Computed values

Crystal  Case  Functional  Remark  Result
bare Ru(0001) surface  reaction Ru(tmm)(CO)3 → C7H5O3Ru* + H* (by C-H scission; Ru(tmm)(CO)3 = tricarbonyl(trimethylenemethane)ruthenium) at a full inhibitor layer of 1-hexyne (bound by BuCCH → C6H9* + ½ H2; 6.3 per nm²), less one molecule per cell,, 1.57 nm² of surface per supercell  r²SCAN+rVV10  -  transition-state Bader charge of the reacting C atom -0.33 e; transition-state Bader charge of the reacting H atom -0.02 e
bare Mo(110)  reaction Me* + H* → CH4 (ligand's removal by adsorbed hydrogen; following CH4 → Me* + H*), 1.12 nm² cell  r²SCAN+rVV10  -  transition-state Bader charge of the reacting C atom -0.36 e; transition-state Bader charge of the reacting H atom -0.20 e
bare Cu(111) surface  reaction hexyne → C6H9* + H* (by C-H scission; hexyne = 3-hexyne), 0.88 nm² of surface per supercell  r²SCAN+rVV10  -  transition-state Bader charge of the reacting C atom -0.04 e; transition-state Bader charge of the reacting H atom -0.14 e
bare W(110) surface  reaction EtI → C2H5* + I* (EtI = iodoethane), 1.13 nm² of surface per supercell  r²SCAN+rVV10  -  transition-state Bader charge of the reacting C atom -0.10 e; transition-state Bader charge of the reacting I atom -0.28 e
α-cristobalite SiO2(101) with 4.9 single silanols per nm²  reaction O-SiMe2(NMe2)* + O3 → O-SiMe2(NMeCH2-OOOH)* (oxidant's insertion; following O-H* + SiMe2(NMe2)2 → O-SiMe2(NMe2)* + HNMe2; the grafted Si is bonded to one O of the surface), 1.63 nm² cell  r²SCAN+rVV10  -  transition-state Bader charge of the reacting C atom 0.39 e; transition-state Bader charge of the reacting H atom 0.28 e
4H-polytype SiC, (000-1) surface with bilayer steps, remaining dangling bonds terminated by H  reaction F* + H* → HF(g) (recombinative desorption) at an atom of a step's edge and a top atom bonded to it (Si-F and C-H), slab model with a 2.62 nm² lateral cell  r²SCAN+rVV10  the saddle may be that of another motion  transition-state Bader charge of the reacting C atom -2.78 e; transition-state Bader charge of the reacting Si atom 2.73 e; transition-state Bader charge of the reacting F atom -0.75 e; transition-state Bader charge of the reacting H atom 0.70 e